{"compound": "underdense amorphous InGaZnO₄ of density 5.53 g/cm³", "system": "Zn atom (bonded to 3 O and 1 H; to 4 O without the defect; 1.77 Å from the defect) at an O vacancy holding one H (charge +1; as H on metal; the missing O was bonded to 1 In, 1 Ga and 2 Zn; nearest metals Ga at 1.9 Å, Zn at 2.0 Å, In at 2.3 Å, Zn at 2.6 Å and Ga at 3.5 Å)", "method": "LAK on r²SCAN geometries", "remark": "such values missed their lab check; a learned potential made the glass", "nuclear quadrupole coupling constant C_Q of ⁶⁷Zn [MHz]": 19.8}